DFT results

crystal	system	theory	remark	result
HfS2(0001) (P-3m1)/BaSnF6(11-20) (R-3) heterostructure	-	r2SCAN+rVV10 with HSE06 band edges	-	VBO (HfS2 relative to BaSnF6) 4.11 eV; CBO (HfS2 relative to BaSnF6) -1.80 eV
GaAs0.75P0.25/AlP on GaAs0.375P0.625(001)	-	HSE06 + spin-orbit coupling	-	CBO (AlP relative to GaAs0.75P0.25) -0.620 eV; VBO (GaAs0.75P0.25 relative to AlP) 1.056 eV; calculated band gap of GaAs0.75P0.25 1.714 eV; calculated band gap of AlP 2.150 eV
interface of InP with In0.5625Ga0.4375As0.75P0.25, strained to InP (001)	-	HSE06 + spin-orbit coupling	-	CBO (In0.5625Ga0.4375As0.75P0.25 relative to InP) -0.214 eV; VBO (InP relative to In0.5625Ga0.4375As0.75P0.25) -0.370 eV; calculated band gap of InP 1.384 eV; calculated band gap of In0.5625Ga0.4375As0.75P0.25 0.799 eV
Pm-3m LaMg(110) on P63/mmc InSe(0001)	-	r2SCAN+rVV10	this method failed a lab check: work of separation	work of separation W_sep 1.52 J m⁻²
NbPt2 on AlN(10-10)	-	r2SCAN with HSE06 band edges	this method failed its lab check	Schottky barrier Φn 2.84 eV; Schottky barrier Φp 2.76 eV
TiSe2–1L MoS2 interface	-	r2SCAN+rVV10 with HSE06 band edges	this method failed a lab check: a barrier's change between two contacts, against spectra	Schottky barrier Φn 1.222 eV; Schottky barrier Φp 0.855 eV
MoN(10-10) (P63mc) deposited on TiSi2(010) (Cmcm)	-	r2SCAN+rVV10	-	work of separation W_sep 3.43 J m⁻²; smallest cross-interface atomic separation 2.10 angstrom; Φ(MoN) − Φ(TiSi2) 1.02 eV
largely disordered ScZn on amorphous HfO2 with 4.5 O/nm² between them	-	r2SCAN with HSE06 band edges	a learned potential made the glass; doubtful	Schottky barrier Φp 4.521 eV
Pbca ZnSb(010) on R-3m KNdTe2(0001)	-	r2SCAN+rVV10	-	work of separation W_sep 0.27 J m⁻²; smallest cross-interface atomic separation 3.42 angstrom; interface dipole 1.65 eV
ThN(111) (Fm-3m)/GaN(0001)A (P63mc)	-	r2SCAN+rVV10 with HSE06 band edges	this method failed a lab check: a barrier's change between two metals on one substrate	Schottky barrier Φn 1.68 eV; Schottky barrier Φp 1.52 eV
PrScO3(100) (Pnma)/LaFeO3(100) (Pnma) heterostructure	-	r2SCAN+rVV10 with HSE06 band edges	4f levels left out	VBO (PrScO3 relative to LaFeO3) -0.88 eV; CBO (PrScO3 relative to LaFeO3) 1.53 eV
vertical SbI3/MoTe2 heterostructure of monolayers	-	r2SCAN+rVV10 with HSE06 band edges	this method failed a lab check: barrier for holes	VBO (MoTe2 relative to SbI3) 1.356 eV
amorphous Hf0.6Dy0.4O1.8 on 4H-SiC	-	dielectric-dependent PBE0	a learned potential made the glass; 4f levels left out	calculated dielectric film band gap (Eg) 6.100 eV
amorphous SiO2/largely crystalline HfO2 with an oxide layer of 75% Gd and 25% Sr	-	r2SCAN with HSE06's opening	a learned potential made the glass; 4f levels left out	calculated Eg(slab) 4.893 eV
ZrO2(111) (Fm-3m) deposited on 4H SiC(0001)A	-	r2SCAN+rVV10	-	work of separation W_sep 3.39 J m⁻²; smallest cross-interface atomic separation 1.69 angstrom; interface dipole 1.63 eV
interface of Cd0.5Zn0.5Se with Hg0.1875Zn0.5625Mg0.25Se, strained to InP (001)	-	HSE06 + spin-orbit coupling	-	CBO (Hg0.1875Zn0.5625Mg0.25Se relative to Cd0.5Zn0.5Se) 0.044 eV; VBO (Cd0.5Zn0.5Se relative to Hg0.1875Zn0.5625Mg0.25Se) 0.012 eV; calculated band gap of Cd0.5Zn0.5Se 1.751 eV; calculated band gap of Hg0.1875Zn0.5625Mg0.25Se 1.807 eV
V on GaSb(001)	-	r²SCAN	-	interfacial energy σ 0.67 J m⁻²
Cr2AlC(0001) (P63/mmc)/CaMg2Sb2(0001) (P-3m1)	-	r2SCAN+rVV10 with HSE06 band edges	this method failed a lab check: a barrier's change between two metals on one substrate	Schottky barrier Φn 0.13 eV; Schottky barrier Φp 1.04 eV
MoP(0001) (P-6m2) deposited on Bi2O2Se(112) (I4/mmm)	-	r2SCAN+rVV10	this method failed a lab check: work of separation	work of separation W_sep 2.66 J m⁻²
As(0001)–1L ZrSe3 interface	-	r2SCAN+rVV10	-	rigid work of separation 0.290 J m⁻²; interface distance d 3.357 angstrom; contact work function 4.486 eV; vacuum level with the sheet relative to that without it 0.470 eV
crystalline Zr3Hf deposited on HfO2	-	r²SCAN	a learned potential made the glass; this method failed its lab check	metal gate effective work function 3.568 eV
interface between TiN and c-BN(001)	-	r²SCAN	-	interfacial energy σ 3.52 J m⁻²
YPt3(111) (Pm-3m) deposited on Ga2O3(0001) (R-3c)	-	r2SCAN+rVV10	this method failed a lab check: work of separation	work of separation W_sep 1.96 J m⁻²
LaOF(101) (P4/nmm) deposited on Bi2Se3(0001) (R-3m)	-	r2SCAN+rVV10	-	work of separation W_sep 0.39 J m⁻²; smallest cross-interface atomic separation 3.30 angstrom; interface dipole -0.14 eV
Pa-3 PdAs2(110) on Fm-3m HfO2(110)	-	r2SCAN+rVV10	this method failed a lab check: work of separation	work of separation W_sep 0.88 J m⁻²
P_Si at the NiSi(001)/Si(001) interface	0.56 x 10^14 cm^-2	r²SCAN	an idealized interface; this method failed its lab check	n-SBH shift relative to the undoped interface -0.07 eV
InGaSb2/La0.6Al0.4O1.5 interface	-	dielectric-dependent PBE0	a learned potential made the glass; this method failed its lab check	calculated dielectric film band gap (Eg) 5.968 eV
interface of SrTiO3 with AgSb0.25Nb0.75O3, strained to AgSb0.25Nb0.75O3 (001)	-	a dielectric-dependent hybrid + spin-orbit coupling	this method failed a lab check: barrier for electrons	CBO (AgSb0.25Nb0.75O3 relative to SrTiO3) -0.560 eV
Ir(111)/orthorhombic perovskite-type LaScO3(100) interface	-	r2SCAN+rVV10	-	interface spacing 2.02 angstrom
Pm-3m HoHg(110) on Pm-3m CsHgF3(110)	-	r2SCAN+rVV10	this method failed a lab check: work of separation	work of separation W_sep 3.55 J m⁻²
Pd(111)/antifluorite-type Na2O(111) interface	-	r2SCAN+rVV10	this method failed a lab check: a work of adhesion's change between two substrates	work of separation W_sep 0.76 J m⁻²; work of adhesion (capped at twice the metal surface energy) 0.76 J m⁻²; equilibrium wetting angle θeq 127 deg
1L MoS2/Mg0.7Hf0.3O1.3 interface	-	r²SCAN	a learned potential made the glass; this method failed its lab check	gate insulator density ρ_ins 5.459 g/cm³; ε∞ of the gate dielectric 3.300